Relaxed structures from a DFT study of these cases:
- Si on Hf's site with added H near the interface of amorphous HfO2 on amorphous InGaZnO4
- Si on Hf's site near the interface of amorphous HfO2 on amorphous InGaZnO4

They can include metastable forms and reference structures, such as a clean host or a free molecule. Learned potentials proposed many of the starting structures, and made any amorphous part.

A periodic cell (Ga20Hf39In20O160SiZn20), relaxed in HSE06:
260
Lattice="11 0 0 0 11 0 0 0 26.3517" pbc="T T T"
O 7.898 1.001 0.057
O 6.105 8.355 0.084
In 1.764 9.257 0.268
O 4.43 5.682 0.443
O 5.211 0.038 0.465
Ga 0.898 4.306 0.735
O 3.491 8.241 0.676
In 9.521 2.132 0.898
O 10.39 5.553 0.876
Zn 5.291 1.973 1.026
O 0.244 7.921 1.112
O 7.665 9.737 1.51
Zn 7.035 7.478 1.59
O 7.224 5.386 1.709
In 4.876 9.541 1.83
O 0.773 10.257 1.832
In 1.909 1.004 1.919
O 1.885 5.376 1.941
In 9.725 9.527 1.861
O 0.86 2.848 2.026
Zn 7.321 0.543 2.102
O 3.691 2.103 2.181
In 3.683 6.576 2.225
Ga 9.032 5.477 2.253
O 8.842 7.424 2.282
O 6.682 2.373 2.375
Ga 0.691 6.74 2.467
O 9.317 0.781 2.6
O 9.272 3.617 2.643
O 5.417 7.726 2.746
O 3.227 10.411 2.81
Zn 2.949 3.724 2.865
Zn 6.238 4.167 2.94
O 2.015 7.807 3.105
O 4.517 4.84 3.407
O 5.88 10.807 3.404
Ga 1.63 9.591 3.546
O 10.5 5.897 3.622
Zn 4.27 0.898 3.704
In 0.139 3.825 3.811
Zn 8.179 2.458 3.904
O 10.363 9.255 3.904
O 1.232 0.603 4.05
O 7.734 5.99 4.521
In 9.185 7.58 4.543
In 10.203 0.352 4.557
O 2.029 4.044 4.556
In 5.887 7.224 4.711
O 3.776 6.872 4.845
Ga 6.859 10.394 4.883
O 6.756 3.328 5.01
O 7.365 8.676 4.953
O 8.179 0.721 5.195
O 10.199 2.607 5.164
O 3.767 1.684 5.367
O 2.079 9.43 5.381
In 3.709 4.871 5.451
Ga 7.29 4.84 5.9
In 2.038 0.598 6.028
Ga 3.069 8.04 6.034
Zn 5.412 2.196 6.106
O 5.992 0.135 6.337
O 5.685 5.689 6.258
O 10.967 10.691 6.41
O 9.957 7.444 6.49
O 4.782 8.574 6.627
Zn 0.441 8.729 6.709
Ga 10.653 3.008 6.92
Ga 7.742 1.046 7.078
O 1.902 7.356 7.245
O 0.088 4.73 7.322
O 3.387 4.422 7.432
O 8.32 4.893 7.413
O 1.049 1.887 7.483
Ga 4.868 10.208 7.481
Zn 5.591 7.086 7.632
O 6.496 2.313 7.704
Ga 9.775 6.043 7.658
O 3.106 10.703 7.662
O 9.216 2.173 7.766
Zn 1.787 5.528 7.883
O 8.415 10.589 7.957
In 10.381 0.281 8.314
O 7.128 7.473 8.65
O 0.601 9.425 8.713
Zn 2.16 2.152 9.001
In 7.822 3.5 8.975
Ga 4.277 4.562 9.104
O 4.498 6.492 9.101
O 5.688 10.499 9.075
Ga 2.325 9.983 9.226
In 7.541 9.344 9.322
O 10.181 6.471 9.405
O 4.002 2.724 9.543
Zn 5.563 1.423 9.569
O 6.065 4.546 9.926
O 2.433 5.396 9.852
Ga 10.785 8.155 9.852
O 3.625 8.943 9.992
O 2.279 0.483 10.22
O 10.255 0.745 10.239
O 7.23 1.969 10.338
In 6.253 6.672 10.439
Ga 3.144 7.147 10.352
O 9.318 9.054 10.507
O 1.373 2.767 10.696
O 8.782 3.924 10.797
O 1.348 7.849 10.836
O 6.429 8.883 11.128
Ga 4.841 9.915 11.137
Ga 1.58 4.464 11.223
Ga 9.464 5.523 11.299
O 8.044 6.635 11.414
O 5.018 0.74 11.471
Zn 0.755 0.867 11.471
In 8.707 1.133 11.466
In 3.394 2.022 11.535
Zn 6.882 3.591 11.735
O 4.431 6.744 11.735
O 0.212 5.39 11.94
O 3.087 4.039 12.27
In 8.394 8.479 12.355
Ga 0.935 8.282 12.606
O 0.831 10.085 12.652
O 10.365 1.546 12.835
Ga 4.253 5.302 12.824
O 4.16 9.493 12.84
O 8.273 10.569 12.954
O 7.677 2.252 13.098
O 2.405 1.256 13.174
O 5.852 4.443 13.177
O 10.281 7.691 13.244
O 9.143 5.188 13.358
O 1.879 6.933 13.479
Zn 5.422 8.362 13.626
Zn 10.236 10.709 13.637
In 9.496 3.204 13.657
Zn 2.706 10.388 13.752
O 7.191 7.89 13.921
Hf 0.127 5.852 14.059
O 0.548 3.804 14.215
Hf 6.898 0.726 14.273
Zn 7.931 6.277 14.587
O 4.015 5.647 14.657
Hf 1.593 2.103 14.793
O 5.605 2.223 14.927
O 1.904 9.058 15.05
O 0.122 0.273 15.263
Hf 5.359 4.26 15.288
Hf 2.895 7.313 15.294
O 8.323 0.661 15.497
O 4.702 8.224 15.465
O 9.7 5.916 15.705
O 5.677 10.788 15.677
O 2.778 0.47 15.83
O 2.999 3.087 15.798
O 9.227 3.236 15.778
O 1.325 6.079 15.83
O 6.75 5.481 15.978
Hf 4.519 1.453 16.521
Hf 9.805 1.325 16.608
O 0.667 2.182 16.614
Si 9.555 4.596 16.614
Hf 1.22 10.099 16.637
O 7.636 8.167 16.868
Hf 5.876 9.05 16.851
O 5.075 3.576 17.131
O 10.879 8.329 17.185
O 2.613 7.745 17.32
O 10.988 4.457 17.446
Hf 1.896 3.368 17.686
Hf 0.88 6.668 17.709
O 10.391 10.733 17.766
O 8.568 4.727 17.864
Hf 6.91 6.157 18.014
O 5.271 7.429 17.998
O 5.82 1.315 18.083
Hf 9.101 8.811 18.153
O 3.358 2.086 18.312
O 2.251 10.363 18.306
O 9.322 2.039 18.41
O 5.076 9.87 18.586
O 7.941 10.411 18.61
O 2.155 5.176 18.699
Hf 5.266 3.097 19.141
Hf 3.602 8.459 19.055
O 0.981 2.441 19.209
O 8.266 7.203 19.172
O 6.016 4.99 19.266
Hf 10.067 3.749 19.352
O 10.658 6.028 19.368
Hf 9.66 0.422 19.711
O 1.605 7.744 19.665
Hf 6.318 0.195 19.802
Hf 2.558 0.807 19.79
O 10.035 9.135 19.949
O 6.853 2.357 20.206
O 4.544 1.225 20.43
O 8.663 4.664 20.444
Hf 1.419 5.779 20.537
O 0.555 0.201 20.643
O 2.996 9.867 20.622
O 4.212 7.441 20.672
O 9.693 2.215 20.847
O 4.256 3.835 20.805
Hf 9.281 6.53 20.925
O 8.125 0.135 20.989
O 0.357 4.17 21.011
Hf 0.775 9.135 21.09
O 2.337 1.99 21.513
O 6.009 9.822 21.467
Hf 7.619 3.446 21.711
Hf 4.626 5.654 21.747
O 0.158 7.047 21.774
Hf 0.433 2.239 21.9
O 7.999 7.749 21.86
O 2.541 5.902 22.148
O 6.547 5.176 22.154
Hf 4.191 9.185 22.297
Hf 4.18 2.292 22.358
Hf 7.944 9.697 22.407
O 2.099 8.669 22.619
O 10.136 9.527 22.575
O 8.957 5.506 22.831
O 4.067 0.167 22.861
O 6.206 2.412 22.894
O 5.11 7.329 23.112
O 8.721 2.841 23.312
O 4.171 4.249 23.267
O 0.624 0.785 23.466
Hf 7.276 6.648 23.537
O 0.426 3.336 23.594
Hf 1.529 6.989 23.562
O 8.534 0.027 24.029
O 7.292 8.681 24.102
O 3.315 2.059 24.334
Hf 9.713 4.354 24.385
Hf 10.424 10.39 24.401
O 3.996 9.209 24.506
O 6.144 0.266 24.57
Hf 7.313 1.962 24.608
O 0.084 5.989 24.608
O 2.959 6.334 24.766
Hf 4.148 0.187 24.897
O 5.921 5.77 24.866
O 0.639 8.585 24.914
Hf 1.229 2.01 25.028
Hf 4.03 4.309 25.242
O 8.509 6.268 25.227
Hf 4.629 7.374 25.341
O 8.272 3.545 25.663
O 5.598 3.029 25.756
Hf 7.304 9.979 25.78
O 10.809 0.764 25.927
Hf 10.148 7.224 25.896
O 9.326 9.194 25.903
O 10.769 3.282 25.973
O 2.283 3.648 26.022
O 2.396 0.314 26.116
Zn 6.895 4.802 26.259

A periodic cell (Ga20Hf39In20O160SiZn20, charge +3, net moment 1 μB), relaxed in HSE06:
260
Lattice="11 0 0 0 11 0 0 0 26.3517" pbc="T T T"
O 8.091 1.136 0.045
O 6.194 8.513 0.175
In 1.761 9.378 0.348
O 4.422 5.858 0.514
O 5.251 0.184 0.552
Ga 0.893 4.358 0.719
O 10.392 5.617 0.774
O 3.511 8.396 0.769
Zn 5.228 2.128 1.05
In 9.737 2.083 1.017
O 0.231 7.978 1.13
O 7.822 9.899 1.498
O 7.256 5.486 1.575
Zn 6.995 7.511 1.661
In 9.771 9.478 1.946
In 4.899 9.678 1.914
O 0.767 10.329 1.942
Zn 7.321 0.69 2.044
In 1.932 1.069 2.023
O 0.765 2.85 1.994
O 1.855 5.418 1.978
Ga 9.056 5.552 2.167
O 3.663 2.207 2.277
In 3.652 6.685 2.298
O 6.623 2.502 2.41
O 8.798 7.481 2.367
Ga 0.694 6.817 2.513
O 9.276 3.738 2.622
O 9.241 1.004 2.806
Zn 6.202 4.336 2.782
O 5.384 7.827 2.831
Zn 2.989 3.861 2.907
O 3.234 10.504 2.922
O 2.009 7.892 3.154
O 5.918 10.92 3.426
O 4.543 4.984 3.483
O 10.484 5.966 3.621
Ga 1.651 9.676 3.663
Zn 4.286 1.005 3.778
Zn 8.155 2.552 3.847
In 0.102 3.882 3.811
O 10.303 9.307 4.007
O 1.198 0.664 4.162
O 7.591 5.997 4.53
O 1.999 4.068 4.572
In 9.079 7.596 4.563
In 10.165 0.403 4.673
In 5.757 7.193 4.798
Ga 6.835 10.374 4.898
O 3.647 6.889 5.007
O 7.246 8.638 5.04
O 6.826 3.235 5.144
O 10.179 2.72 5.229
O 8.171 0.602 5.363
O 3.728 1.767 5.454
O 2.053 9.505 5.502
In 3.598 4.88 5.576
Ga 7.217 4.837 5.907
In 1.979 0.713 6.143
Zn 5.448 2.16 6.075
Ga 2.932 8.055 6.196
O 5.923 0.041 6.38
O 5.579 5.618 6.366
O 9.853 7.55 6.511
O 10.93 10.82 6.582
Zn 0.298 8.871 6.798
O 4.649 8.49 6.862
Ga 10.558 3.146 6.972
Ga 7.681 0.923 7.154
O 8.333 4.917 7.364
O 1.713 7.516 7.434
Ga 4.768 10.186 7.52
O 3.175 4.58 7.594
O 0.01 4.827 7.555
Ga 9.697 6.154 7.65
O 0.92 2.016 7.652
O 6.397 2.166 7.768
O 9.146 2.196 7.803
Zn 5.442 6.961 7.818
O 3.068 10.859 7.79
Zn 1.652 5.723 8.212
O 8.392 10.656 8.277
In 10.329 0.506 8.532
O 7.07 7.302 8.772
In 7.744 3.462 8.856
O 0.427 9.658 8.927
Ga 4.298 4.544 9.072
O 5.638 10.455 9.127
Zn 1.909 2.52 9.171
Ga 2.191 10.176 9.284
O 4.373 6.446 9.414
O 10.044 6.791 9.42
In 7.47 9.177 9.358
Zn 5.438 1.516 9.478
O 6.098 4.557 9.513
O 3.84 2.777 9.611
O 3.412 9.007 9.975
Ga 10.686 8.455 10.134
O 2.053 5.701 10.198
O 1.915 0.638 10.342
O 7.113 1.979 10.345
O 10.03 1.127 10.574
O 8.798 4.067 10.609
In 6.215 6.502 10.586
Ga 2.95 7.279 10.581
O 9.085 9.192 10.725
Ga 4.817 9.917 10.839
O 1.208 3.138 10.91
Ga 9.421 5.796 10.871
O 1.164 8.094 11.166
O 6.239 8.739 11.16
O 4.83 0.72 11.351
In 8.213 0.648 11.476
In 3.19 2.007 11.573
O 8.064 6.671 11.696
Zn 0.596 0.38 11.782
In 10.284 3.015 11.754
Zn 6.928 3.396 11.764
Ga 1.593 4.813 11.794
O 10.707 5.186 12.013
O 4.17 7.016 12.044
O 3.278 4.021 12.244
O 6.041 5.028 12.248
O 4.181 9.838 12.655
O 10.866 9.854 12.678
Ga 4.325 5.351 12.827
In 8.493 8.5 12.764
O 7.615 2.078 12.98
Ga 0.736 8.233 13.012
Zn 5.337 8.332 13.149
O 7.974 10.498 13.136
O 2.348 1.057 13.201
O 10.631 1.635 13.238
O 1.687 6.465 13.289
Zn 7.274 5.88 13.608
O 10.143 7.421 13.617
O 0.871 3.9 13.712
O 8.858 4.826 14.141
O 6.946 7.764 14.084
Zn 3.013 10.392 14.069
Zn 10.065 10.839 14.073
Hf 10.808 5.539 14.242
O 1.733 8.841 14.537
Hf 1.337 2.17 14.554
O 4.035 5.449 14.646
Hf 7.301 1.041 14.681
O 6.633 4.402 14.898
O 4.429 8.162 14.935
Hf 2.734 7.072 15.023
O 0.494 0.374 15.43
O 5.537 1.921 15.396
O 2.979 2.941 15.55
O 6.133 10.493 15.533
O 8.841 0.102 15.566
Hf 4.845 3.814 15.62
Si 8.18 4.246 15.627
O 8.408 2.593 15.722
O 1.13 6.003 15.775
O 3.041 10.871 15.928
O 9.876 4.782 16.089
Hf 5.959 8.575 16.192
O 0.59 2.693 16.445
Hf 9.983 1.414 16.636
Hf 1.294 9.887 16.684
Hf 4.786 0.502 16.798
O 2.456 7.869 16.994
O 7.706 7.985 16.954
O 7.582 4.857 17.056
O 10.776 8.312 17.094
O 10.279 5.048 17.415
O 4.491 3.956 17.513
Hf 2.298 3.185 17.553
Hf 0.747 6.636 17.656
O 5.265 7.209 17.652
O 4.962 9.679 17.708
O 10.599 10.781 17.779
Hf 9.087 8.881 18.149
O 6.068 1.32 18.179
O 3.553 1.677 18.172
Hf 6.935 6.226 18.265
O 9.544 2.117 18.42
O 1.965 4.992 18.421
O 2.267 10.191 18.368
Hf 3.604 8.356 18.745
O 8.128 10.544 18.712
O 1.251 2.288 19.022
Hf 5.371 3.08 19.219
Hf 10.558 3.748 19.306
O 8.401 7.222 19.264
O 10.887 5.972 19.426
O 1.612 7.799 19.453
O 6.057 5.056 19.6
Hf 9.96 0.477 19.702
Hf 2.782 0.674 19.804
O 10.105 9.162 19.925
Hf 6.719 0.431 19.978
O 3.821 6.715 20.021
O 7.08 2.471 20.224
O 8.908 4.59 20.178
O 4.794 1.262 20.438
Hf 1.828 5.897 20.399
O 3.635 9.72 20.383
O 0.824 0.095 20.627
O 10.093 2.263 20.785
O 4.237 3.716 20.76
O 0.817 4.149 20.915
Hf 9.496 6.436 20.892
O 8.467 0.271 21.101
Hf 0.775 9.077 21.065
O 6.311 9.914 21.398
O 2.546 1.837 21.52
Hf 4.793 5.582 21.541
Hf 7.931 3.569 21.715
O 0.374 7.038 21.707
O 8.302 7.735 21.912
Hf 0.702 2.33 21.972
O 6.71 5.156 22.177
O 2.723 5.885 22.172
Hf 4.44 9.304 22.268
Hf 4.371 2.307 22.399
O 2.33 8.725 22.437
Hf 8.165 9.692 22.39
O 5.31 7.404 22.512
O 9.127 5.311 22.624
O 10.341 9.515 22.586
O 4.323 0.216 22.892
O 6.469 2.437 22.851
O 9.093 2.752 23.205
O 4.363 4.242 23.227
Hf 7.312 6.714 23.437
O 0.78 0.836 23.517
Hf 1.732 7.052 23.464
O 0.691 3.425 23.634
O 8.688 0.035 24.018
O 7.273 8.772 24.031
Hf 9.873 4.399 24.318
O 3.425 2.067 24.361
Hf 10.604 10.423 24.414
Hf 7.638 1.924 24.469
O 0.257 6.058 24.512
O 4.172 9.232 24.491
O 6.279 0.379 24.672
O 3.124 6.445 24.724
O 5.931 6.043 24.846
O 0.811 8.67 24.912
Hf 4.281 0.224 24.962
O 8.678 6.378 24.979
Hf 1.366 2.041 25.084
Hf 4.026 4.469 25.193
O 8.215 3.716 25.314
Hf 4.672 7.508 25.557
Hf 10.277 7.276 25.776
O 9.416 9.199 25.813
Hf 7.458 10.037 25.774
O 5.501 3.325 25.931
O 10.772 3.284 25.948
O 10.965 0.738 25.981
O 2.317 3.747 26.034
Zn 6.873 4.817 26.146
O 2.517 0.364 26.186

A periodic cell (Ga20Hf39In20O160SiZn20, charge -1, net moment 1 μB), relaxed in HSE06:
260
Lattice="11 0 0 0 11 0 0 0 26.3517" pbc="T T T"
O 7.908 1.003 0.043
O 6.112 8.345 0.063
In 1.77 9.247 0.268
O 4.428 5.676 0.427
O 5.208 0.032 0.453
Ga 0.884 4.295 0.731
O 3.502 8.236 0.666
O 10.368 5.527 0.848
In 9.532 2.124 0.916
Zn 5.29 1.968 1.031
O 0.272 7.89 1.099
O 7.652 9.742 1.499
Zn 7.036 7.48 1.585
O 7.223 5.389 1.705
In 4.879 9.543 1.834
O 0.771 10.241 1.821
In 1.9 0.996 1.923
O 1.882 5.363 1.931
In 9.72 9.522 1.863
O 0.824 2.826 2.005
Zn 7.327 0.542 2.115
O 3.682 2.099 2.173
Ga 9.032 5.476 2.248
In 3.692 6.566 2.223
O 8.856 7.43 2.236
O 6.687 2.37 2.363
Ga 0.709 6.738 2.477
O 9.325 0.752 2.591
O 9.267 3.612 2.642
O 5.422 7.728 2.74
O 3.224 10.407 2.804
Zn 2.96 3.723 2.872
Zn 6.251 4.162 2.951
O 2.036 7.803 3.104
O 4.524 4.847 3.383
O 5.877 10.807 3.405
O 10.498 5.901 3.61
Ga 1.63 9.583 3.552
Zn 4.264 0.896 3.708
In 0.14 3.818 3.81
Zn 8.187 2.465 3.926
O 10.379 9.238 3.901
O 1.229 0.588 4.044
O 7.75 5.99 4.507
In 10.201 0.34 4.561
O 2.032 4.044 4.552
In 9.197 7.576 4.554
In 5.891 7.225 4.71
O 3.782 6.855 4.862
O 7.375 8.679 4.946
Ga 6.855 10.396 4.889
O 6.758 3.336 5.007
O 8.178 0.724 5.195
O 10.2 2.603 5.168
O 3.759 1.675 5.371
O 2.085 9.418 5.387
In 3.738 4.84 5.457
Ga 7.307 4.846 5.897
In 2.036 0.594 6.032
Ga 3.078 8.029 6.047
Zn 5.398 2.222 6.116
O 5.994 0.139 6.348
O 5.707 5.696 6.268
O 10.971 10.684 6.412
O 9.965 7.446 6.509
O 4.787 8.578 6.641
Zn 0.453 8.729 6.718
Ga 10.658 3.013 6.923
Ga 7.737 1.052 7.078
O 0.097 4.732 7.348
O 1.912 7.365 7.275
O 8.327 4.9 7.422
O 1.044 1.882 7.5
O 3.393 4.418 7.456
Ga 4.867 10.215 7.489
Zn 5.609 7.091 7.637
O 6.491 2.315 7.719
Ga 9.782 6.043 7.67
O 3.106 10.709 7.675
O 9.215 2.179 7.769
Zn 1.804 5.529 7.884
O 8.416 10.599 7.967
In 10.385 0.294 8.311
O 7.143 7.479 8.664
O 0.602 9.434 8.728
Zn 2.175 2.159 9.004
In 7.83 3.501 8.977
Ga 4.289 4.565 9.116
O 4.514 6.5 9.117
O 5.682 10.501 9.095
Ga 2.328 9.99 9.235
In 7.545 9.353 9.331
O 10.172 6.47 9.434
Zn 5.573 1.43 9.569
O 4.013 2.725 9.564
O 2.447 5.404 9.875
Ga 10.788 8.167 9.861
O 6.072 4.55 9.952
O 3.625 8.948 10.008
O 2.298 0.487 10.239
O 10.26 0.74 10.245
O 7.235 1.976 10.348
In 6.264 6.678 10.447
Ga 3.154 7.153 10.362
O 9.32 9.055 10.525
O 1.381 2.772 10.704
O 8.797 3.929 10.803
O 1.348 7.848 10.845
O 6.433 8.884 11.143
Ga 4.848 9.928 11.136
Ga 1.59 4.467 11.236
Ga 9.488 5.544 11.238
O 8.049 6.627 11.434
O 5.045 0.747 11.503
Zn 0.76 0.883 11.468
In 8.706 1.123 11.465
In 3.409 2.02 11.545
Zn 6.888 3.599 11.734
O 4.442 6.758 11.761
O 0.211 5.389 11.947
O 3.092 4.037 12.29
In 8.393 8.476 12.367
Ga 0.937 8.286 12.61
O 0.838 10.09 12.657
O 10.367 1.55 12.839
Ga 4.26 5.302 12.829
O 4.157 9.499 12.839
O 8.275 10.568 12.964
O 7.675 2.254 13.103
O 2.41 1.261 13.184
O 5.863 4.451 13.189
O 10.285 7.704 13.262
O 9.145 5.198 13.373
O 1.879 6.936 13.483
In 9.494 3.216 13.637
Zn 5.41 8.338 13.595
Zn 10.236 10.708 13.629
Zn 2.705 10.388 13.747
O 7.182 7.888 13.929
Hf 0.117 5.858 14.058
O 0.547 3.807 14.218
Hf 6.887 0.728 14.262
Zn 7.922 6.265 14.572
O 4.012 5.643 14.665
Hf 1.583 2.109 14.79
O 5.591 2.221 14.921
O 1.904 9.06 15.058
O 0.112 0.276 15.259
Hf 5.357 4.258 15.288
Hf 2.892 7.311 15.293
O 8.302 0.665 15.5
O 4.7 8.22 15.452
O 9.703 5.925 15.718
O 5.667 10.791 15.676
O 2.771 0.471 15.837
O 2.99 3.088 15.802
O 9.229 3.238 15.769
O 1.323 6.076 15.83
O 6.749 5.48 15.979
Hf 4.514 1.451 16.52
Hf 9.793 1.326 16.599
O 0.662 2.176 16.615
Si 9.555 4.595 16.609
Hf 1.217 10.111 16.633
Hf 5.871 9.047 16.836
O 7.634 8.172 16.863
O 5.073 3.569 17.129
O 10.879 8.332 17.184
O 2.615 7.734 17.321
O 10.987 4.45 17.445
Hf 1.891 3.364 17.685
Hf 0.875 6.667 17.704
O 10.383 10.734 17.759
O 8.566 4.721 17.859
Hf 6.911 6.157 18.008
O 5.271 7.427 17.99
O 5.818 1.313 18.082
Hf 9.099 8.812 18.146
O 3.355 2.084 18.312
O 2.246 10.359 18.305
O 9.316 2.036 18.404
O 5.074 9.866 18.576
O 7.94 10.412 18.608
O 2.151 5.173 18.696
Hf 5.267 3.094 19.14
Hf 3.6 8.457 19.051
O 0.976 2.435 19.207
O 8.267 7.202 19.166
Hf 10.063 3.745 19.346
O 6.015 4.987 19.253
O 10.654 6.027 19.361
Hf 9.659 0.421 19.706
O 1.6 7.743 19.661
Hf 6.317 0.192 19.799
Hf 2.557 0.804 19.79
O 10.032 9.141 19.941
O 6.853 2.356 20.205
O 4.544 1.222 20.428
O 8.655 4.657 20.431
Hf 1.415 5.78 20.532
O 0.555 0.198 20.637
O 2.999 9.866 20.617
O 4.207 7.432 20.662
O 9.692 2.213 20.843
O 4.255 3.834 20.8
Hf 9.278 6.519 20.92
O 8.123 0.134 20.985
O 0.351 4.172 21.003
Hf 0.769 9.134 21.088
O 2.335 1.99 21.508
O 6.008 9.816 21.458
Hf 7.622 3.446 21.715
Hf 4.619 5.652 21.749
O 0.151 7.044 21.767
Hf 0.431 2.239 21.898
O 8.002 7.744 21.852
O 6.541 5.174 22.143
O 2.534 5.899 22.144
Hf 4.191 9.184 22.295
Hf 4.18 2.289 22.357
Hf 7.95 9.693 22.402
O 2.097 8.666 22.611
O 10.139 9.522 22.564
O 8.95 5.489 22.816
O 4.067 0.165 22.855
O 6.204 2.415 22.887
O 5.107 7.327 23.102
O 8.721 2.832 23.313
O 4.165 4.247 23.262
O 0.62 0.781 23.455
Hf 7.274 6.645 23.531
O 0.426 3.336 23.585
Hf 1.521 6.989 23.563
O 8.536 0.013 24.02
O 7.289 8.678 24.089
O 3.313 2.055 24.326
Hf 9.706 4.353 24.39
Hf 10.424 10.381 24.401
O 3.998 9.206 24.494
O 6.145 0.268 24.562
Hf 7.307 1.969 24.614
O 0.076 5.988 24.601
O 2.955 6.334 24.756
Hf 4.147 0.184 24.896
O 5.919 5.766 24.853
O 0.636 8.579 24.907
Hf 1.224 2.001 25.023
Hf 4.021 4.304 25.239
O 8.507 6.268 25.205
Hf 4.63 7.372 25.338
O 5.588 3.021 25.748
O 8.253 3.559 25.651
Hf 7.303 9.98 25.775
O 10.812 0.749 25.915
Hf 10.143 7.218 25.903
O 9.325 9.188 25.899
O 10.758 3.265 25.955
O 2.27 3.646 26.009
O 2.394 0.308 26.101
Zn 6.878 4.806 26.263
